DFT results

WC run on Li4CuNBr2 (Immm), Te substituting for Br, 1 in 10 (remark: doubtful: it includes the strain energy of another functional's geometry) finished: substitution energy = 1.63 eV
GGA-PBEsol run on (11-20)-oriented KTlAu2Te2 surface (P-3m1), slab thickness = 4.7 Å finished: ionization potential = 3.93 eV
GGA-PBEsol run on MgLa2Sn8 (Cmmm), gallium dopant on a tin site (site 2 of 3), substituted fraction x = 1/24 finished: substitution energy = 0.24 eV
TASK run on K2S2O5 (P21/m), neutral vacancy on the potassium sublattice (site 2 of 2), 36-atom host supercell finished: net spin moment of the cell = 1 μB, largest spin moment on one atom = 0.068 μB